DFT results

Crystal	System	Method	Remark	Result
SiO2 glass of ordinary density modelled by the bond-switching method	one triplet O2 molecule, at the bottleneck of one simulation cell, in a ring of 10 Si and 10 O, centered 2.62 Å from the nearest atom of the unperturbed glass, shortest O–O contact 2.64 Å	r2SCAN on r2SCAN+rVV10 geometries	the same calculation in r2SCAN+rVV10 missed its lab check on average over such films; the glass is a bond-switching model; the search can miss sites where the gas takes an electron or reacts	barrier to permeation (highest point of the easiest path through the glass, relative to the free gas) 0.33 eV; barrier to diffusion (highest point of the easiest path through the glass, relative to the lowest site) 0.43 eV
gas-phase dissociation BMe(OtBu)⁻ → BMe + OtBu⁻	-	ωB97M-V//ωB97X-D3(BJ)	not checked against measurements	dissociation energy at 0 K 2.99 eV
bare RuAl(110)	N atom (in C2H7NSi; bonded to 2 C and Si, and to Al of the surface) of reacted SiH3(NMe2) (split into C2H7NSi (on Al and Ru) and 2 × H (on Ru)), coverage 1.00 per nm²	RPBE ΔSCF on r2SCAN+rVV10 geometries	its lab check passed, but had no case like this; other products may be lower	core-level N 1s binding energy (from the Fermi level, calibrated to one measured line) 398.51 eV
the aqueous cleavage of the Si-O bond of Si(OH)F2-OSiH3 (a cluster model of SiO2) by water (helped by HF)	3 further explicit waters, etchant at 1 mol/L, an alternative to the lowest path found, associative path	ωB97M-V/C-PCM//B3LYP-D4	this method missed its lab check	Gibbs energy barrier at 25 °C (largest rise from the reactants or any minimum reached first) 62.3 kJ/mol